First-principles data

Within r2SCAN on r2SCAN+rVV10 geometries, a surface Mg atom (bonded to 5 O, and to F of the adsorbate; 2.2 Å below the adsorbate-free surface's top heavy atom; one of 2 alike) beside reacted hexafluorobutadiene (split into C4F5 (on Mg and O) and F (on Mg)) on bare, unpassivated (100) MgO (0.71 nm⁻² coverage) (remark: other products may be lower) is found to have a ground-state q$_{Bader}$(Mg) of 1.67 e, a Bader charge of Mg with the core hole (hole charge included) of 2.29 e and a range of initial-state Mg 2p3/2 core-level shifts among like atoms (max − min) of 0.19 eV. oxygen-vacancy–hydrogen complex near the interface of an amorphous HfO$_{2}$ film on amorphous SiO$_{2}$ (5.5 Å deep in a-HfO$_{2}$, measured from interface 1) was studied in DFT (r2SCAN) (remark: one site in one model; a lower structure may be missing; the passivant doesn't stay bonded at the defect; not checked against measurements), where its E$_{bind}$ (> 0 if bound) relative to interstitial H 3.8 Å into amorphous HfO$_{2}$, E$_{F}$ at VBM (a-HfO$_{2}$) equals -0.03 eV. Within r2SCAN on r2SCAN+rVV10 geometries, an O atom (in CH3O; bonded to C, and to 2 Zr of the surface) of reacted SiMe3(OMe) (split into C3H9Si (on O) and CH3O (on Zr)) on clean m-ZrO$_{2}$($\bar{1}$11) (0.75 nm⁻² coverage) (remark: other products may be lower) is found to have a ground-state q$_{Bader}$(O) of -1.25 e, a Bader charge of O with the core hole (hole charge included) of -0.75 e and a Bader electrons gained by the adsorbate upon core-hole creation (overestimates the charge transfer) of 0.27. Within DFT (LDA), a 6-layer stack of BN in Ab Ca Ab Bc Ab Bc stacking (sites lettered from the bottom, anions in capitals) (remark: not checked against measurements) is found to have a Δz between the facing atomic planes of layers 1 and 2 (bottom layer = 1) of 3.224 Å, a Δz between the facing atomic planes of layers 2 and 3 (bottom layer = 1) of 3.229 Å, a Δz between the facing atomic planes of layers 3 and 4 (bottom layer = 1) of 3.232 Å, a Δz between the facing atomic planes of layers 4 and 5 (bottom layer = 1) of 3.228 Å and a Δz between the facing atomic planes of layers 5 and 6 (bottom layer = 1) of 3.224 Å. Within PBEsol ΔSCF on r2SCAN geometries, Sb on Ge's site next to Sn on Ge's site in diamond-cubic Ge (Fd-3m) (at the measured lattice, charge +1, atom: Sb with 3 Ge at 2.61 Å and 1 Sn at 2.76 Å, part of the defect) (remark: such values missed their lab check, which had only other elements; one k-point can split like atoms by about 0.3 eV) is found to have a Sb 3d core-level binding energy shift relative to substitutional Sb on the Ge site in charge state +1 of -0.09 eV. the gas-phase protolysis Sc(Me-amd)Cp2 + N2H4 → Sc(NH2NH)Cp2 + HMe-amd (HMe-amd: N,N'-dimethylacetamidine, Me-amd: N,N'-dimethylacetamidinate) was studied in transition-state theory with Eckart tunneling on PBE0-D3(BJ)//ωB97X-D3(BJ) (remark: the same calculation in ωB97M-V missed its lab check on rates; overstated, as the saddle lies below the reactants), where its log₁₀ of the rate coefficient in cm³ molecule⁻¹ s⁻¹ at 100 °C in the high-pressure limit equals -18.3, its log₁₀ of the rate coefficient in cm³ molecule⁻¹ s⁻¹ at 200 °C in the high-pressure limit equals -16.1, its log₁₀ of the rate coefficient in cm³ molecule⁻¹ s⁻¹ at 300 °C in the high-pressure limit equals -15.0 and its log₁₀ of the rate coefficient in cm³ molecule⁻¹ s⁻¹ at 400 °C in the high-pressure limit equals -14.8. The complex formed by substitutional Ti on the Hf site and an interstitial H atom in monoclinic HfO$_{2}$ (P2$_{1}$/c, No. 14) (charge 0, C1 symmetry, local vibrational mode: the 3rd highest of 3, a bend or wag of H across its bond to O) was studied in HSE06 at r2SCAN's lattice (remark: may lie within the host's longitudinal optical band), where its harmonic vibrational frequency equals 883 cm⁻¹. The complex formed by Zn on the Ga site and the Ga vacancy in InGaZnO$_{4}$ (P2/m, No. 10) (cation-ordered cell, M = 2 μB at charge 0, M = 1 μB at charge -1) was studied in hybrid DFT (HSE06) (remark: the carrier changes its orbital on the way; one vibration describes it poorly; such barriers missed their lab check, and real ones can be far lower), where its electron capture barrier E$_{b}$ (classical, CCD, initial charge state q = 0) equals 0.02 eV, its nonradiative electron capture barrier in the Marcus approximation, charge state 0 before capture equals 0.00 eV and its Marcus barrier for hole capture in charge state -1 equals 0.00 eV. Within DFT (r2SCAN), Zn2SnO4 (P4122) with Zr on 12.5% of the Zn sites (3.1×10²¹ cm⁻³) (periodic array of neutral dopants, site beside 4 O, at the undoped r2SCAN lattice, site symmetry 1) (remark: not checked against measurements; the host is distorted throughout the cell; another form is close in energy, and other methods may prefer it) is found to have a c-axis lattice strain upon cell relaxation of 2.311 %, a basal-plane strain upon cell relaxation of 0.643 %, a linear lattice strain per unit dopant concentration of 3.88 Å³ and a computed ΔE$_{g}$ from dopant-induced strain only of -0.184 eV. The ligand transfer O* + POCl3 → O-POCl2* + Cl*, which hands Cl to a top Si atom (originally bonded to 4 O) on a-SiO$_{2}$ with 1.4 free OH/nm² (simulation cell with a 1.45 nm² cross-section parallel to the surface) was studied in transition-state theory on rev-vdW-DF2//r2SCAN+rVV10 (remark: not checked against measurements; a lower path may exist; one patch of a glass that a learned potential made; the site is in a strained three-membered ring; the surface is metastable, as it has a lower form), where its log10(rate/s⁻¹) per free site, from the gas at 1 Torr and 150 °C equals -17.9, its log10(rate/s⁻¹) per free site, from the gas at 1 Torr and 250 °C equals -14.5, its log10(rate/s⁻¹) per free site, from the gas at 1 Torr and 350 °C equals -12.1, its log10 of the rate constant (s⁻¹) from the adsorbed state at 150 °C equals -13.8, its log10 of the rate constant (s⁻¹) from the adsorbed state at 250 °C equals -8.8 and its log10 of the rate constant (s⁻¹) from the adsorbed state at 350 °C equals -5.5. Ru(C6H6)(chd) adsorbed on Al-terminated RuAl(100) precovered with 6.2 CH3 per nm² (1.61 nm² cell, chd: 1,3-cyclohexadiene) was studied in rev-vdW-DF2 (remark: this method missed its lab check on clean surfaces), where its E$_{ad}$ (negative = bound) equals -0.78 eV and its ΔE$_{ads}$ relative to the clean surface (positive = weaker adsorption) equals -0.14 eV. gaseous Sb(NMe2)2 (name: bis(dimethylamido)antimony) was studied in binary-encounter-Bethe (BEB) theory on G0W0 levels//ωB97X-D3(BJ) (remark: not checked against measurements), where its electron-impact ionization rate constant (Maxwellian EEDF, T$_{e}$ = 2 eV) equals 1.6e-15 m³/s, its electron-impact ionization rate constant (Maxwellian EEDF, T$_{e}$ = 3 eV) equals 8.3e-15 m³/s, its electron-impact ionization rate constant (Maxwellian EEDF, T$_{e}$ = 5 eV) equals 4.1e-14 m³/s and its electron-impact ionization rate constant (Maxwellian EEDF, T$_{e}$ = 10 eV) equals 1.8e-13 m³/s. Interstitial Mg diffusion in MoSi$_{2}$ (I4/mmm, No. 139) was studied in PBEsol on r2SCAN geometries (remark: not checked against measurements; may not be converged with the cell's size), where its highest saddle-point energy along the Mg diffusion path relative to bulk Mg equals 7.96 eV. Within rev-vdW-DF2, SiN(CH$_{3}$)$_{2}$ on the Ni/Si-terminated NiSi(010) surface (b < a < c setting) is found to have a net charge of the adsorbed species by Bader analysis of -0.20 e, an adsorbate-induced work function change, one adsorbate per 1.16 nm² of -0.78 eV and a maximum harmonic vibrational wavenumber of the adsorbate of 3025 cm⁻¹. The mean spectrum of 8 random O atoms in amorphous indium gallium zinc oxide with an atomic ratio of In:Ga:Zn = 4:1:1 (defect-free, melt-quenched sample 5, broadened by 1 eV, energy scale aligned to the experimental peak of ZnO) was studied in r2SCAN with a full core hole (remark: not checked against measurements; a learned potential made the glass), where its oxygen K-edge photoabsorption cross section at peak 1 of 2 equals 0.97 Mb and its oxygen K-edge photoabsorption cross section at peak 2 of 2 equals 0.81 Mb. An O atom (bonded to 1 In, 2 Ga and 1 Zn; to 2 Ga and 1 Zn without the defect; 2.50 Å from the defect) at an O vacancy holding two H (charge 0; as two H on metals; the missing O was bonded to 2 Ga and 2 Zn; nearest metals Zn at 1.9 Å, Ga at 2.0 Å, Ga at 2.1 Å, Zn at 2.4 Å and Zn at 3.4 Å) in amorphous In-Ga-Zn oxide (In:Ga:Zn = 1:3:2) was studied in DFT (r2SCAN) (remark: such values missed their lab check; a learned potential made the glass), where its ¹⁷O quadrupolar coupling constant C_Q equals -3.06 MHz and its η$_{Q}$ equals 0.72.